Simulation summary

When the reaction O-Fe(C5H5)* + H2O + H2O → O-Fe(OH)* + CpH + H2O (co-reactant's ligand exchange; following O-H* + FeCp2 → O-Fe(C5H5)* + CpH; the grafted Fe is bonded to one O and one OH of the surface) on hydroxylated α-cristobalite SiO2(101) with 4.9 single silanols per nm² (A = 1.63 nm² per surface cell) is calculated with ωB97M-V//r2SCAN+rVV10 (remark: not checked against measurements), the ΔE_coads, both molecules before reaction, negative means bound is -1.51 eV, the E_rxn (separated products vs. separated reactants) is 0.18 eV, the reaction energy ΔE, separated reactants → adsorbed products (before desorption) is -1.23 eV and the E(both gaseous products desorbed) − E(both adsorbed) is 1.41 eV.